First-principles data

Within transition-state theory on optB88-vdW//r²SCAN+rVV10 (no better than guessing on published processes), the initial uptake of tricarbonyl(trimethylenemethane)ruthenium after the inhibitor thiophene (100 Pa; a full layer wherever it stays) on bare Ru(0001) surface versus a methylated amorphous SiO<sub>2</sub> surface used to model SiOCH, with 2.8 Si-CH<sub>3</sub> and 1.4 OH per nm² (P<sub>prec</sub> = 10 Pa) (remark: r2SCAN+rVV10 missed its lab check on sticking probabilities; first steps on ideal surfaces, not a film's selectivity; one patch of a glass that a learned potential made; the limits are for a further step that takes 1 s or no time; the slab may have a lower form; this approach missed its lab check on selectivity; uptake on Ru(0001) may be too high; uptake on SiOCH may be too low) is found to have a lower limit of log10 r<sub>uptake</sub>(Ru(0001)) − log10 r<sub>uptake</sub>(SiOCH) at 250 °C of 3.3, a lower limit of log10 r<sub>uptake</sub>(Ru(0001)) − log10 r<sub>uptake</sub>(SiOCH) at 350 °C of 1.1, an upper limit of the common logarithm of the uptake rate on Ru(0001) divided by that on SiOCH, 250 °C of 4.9 and an upper limit of the common logarithm of the uptake rate on Ru(0001) divided by that on SiOCH, 350 °C of 6.3.